r2SCAN on HSE06 geometries run on diamond cubic silicon, substitutional sulfur impurity paired with an interstitial carbon atom, charge +1, spin 1/2, about Cs symmetry, nucleus: Si with 4 Si at 2.34 to 2.36 Å, 3.37 Å from the atom with the most spin, mean of 2 alike finished: net spin within the atom's Voronoi cell = 0.034 electrons
r2SCAN on HSE06 geometries run on 4H-silicon carbide, boron-on-carbon substitution paired with a boron-on-carbon substitution, 4H polytype, charge -1, spin 1/2, on the quasi-cubic site of C and the quasi-cubic site of C, about Cs symmetry, nucleus: C with 4 Si at 1.88 to 1.91 Å, 3.1 Å from the atom with the most spin, mean of 2 alike finished: net spin within the atom's Voronoi cell = 0.048 electrons